DFT results

Calculations on the (100) surface of Ba2TeH2 (space group I4/mmm) (13.0 Å film) with DFT-HSE06 yield an extent of the slab's atomic coordinates along the surface normal of 10.82 angstrom and a minimum distance between any two atoms of 2.438 angstrom.